Simulation summary

Task: estimate the r2SCAN result for La2RhPdP2 (No. 187).
Answer: mean Bader charge (La) 1.64 e, mean Bader charge (Rh) -0.72 e, mean Bader charge (Pd) -0.58 e and mean Bader charge (P) -0.99 e

Task: estimate the r2SCAN+U+rVV10 result for Tl3In3CrBr8 (No. 12).
Answer: mean Bader charge (Tl) 0.67 e, mean Bader charge (In) 0.73 e, mean Bader charge (Cr) 1.29 e and mean Bader charge (Br) -0.69 e

Task: estimate the r2SCAN result for Sc5HfC4 (No. 12).
Answer: mean Bader charge (Sc) 1.47 e, mean Bader charge (Hf) 2.04 e and mean Bader charge (C) -2.23 e

Task: estimate the r2SCAN+rVV10 result for CaSO4·2H2O (No. 15).
Answer: mean Bader charge (Ca) 1.68 e, mean Bader charge (H) 0.63 e, mean Bader charge (S) 4.08 e and mean Bader charge (O) -1.38 e

Task: estimate the r2SCAN result for La2Rh4CuSb3 (No. 115).
Answer: mean Bader charge (La) 1.60 e, mean Bader charge (Rh) -0.79 e, mean Bader charge (Cu) -0.01 e and mean Bader charge (Sb) 0.00 e

Q: What does r2SCAN give for Fr3LaF6 (No. 12)?
A: The mean Bader charge (Fr) is 0.93 e, the mean Bader charge (La) is 2.31 e and the mean Bader charge (F) is -0.85 e.

Task: estimate the r2SCAN result for Be2Sn2As3P (No. 5).
Answer: mean Bader charge (Be) 1.58 e, mean Bader charge (Sn) 0.85 e, mean Bader charge (As) -1.17 e and mean Bader charge (P) -1.36 e

Task: estimate the r2SCAN+rVV10 result for alpha-ZrP (Zr(HPO4)2·H2O).
Answer: mean Bader charge (Zr) 2.83 e, mean Bader charge (H) 0.64 e, mean Bader charge (P) 3.90 e and mean Bader charge (O) -1.47 e

Task: estimate the r2SCAN result for La2Pt4InGe3 (P-4m2).
Answer: mean Bader charge (La) 1.67 e, mean Bader charge (Pt) -1.14 e, mean Bader charge (In) 0.55 e and mean Bader charge (Ge) 0.23 e

Task: estimate the r2SCAN result for TiNb2Ir3 (No. 65).
Answer: mean Bader charge (Ti) 1.52 e, mean Bader charge (Nb) 1.26 e and mean Bader charge (Ir) -1.35 e

Q: What does r2SCAN+rVV10 give for NaCl-type neodymium monobismuthide?
A: The mean Bader charge (Nd) is 1.55 e and the mean Bader charge (Bi) is -1.55 e.

Q: What does r2SCAN give for La4NiPt2 (C2/m)?
A: The mean Bader charge (La) is 1.15 e, the mean Bader charge (Ni) is -0.99 e and the mean Bader charge (Pt) is -1.80 e.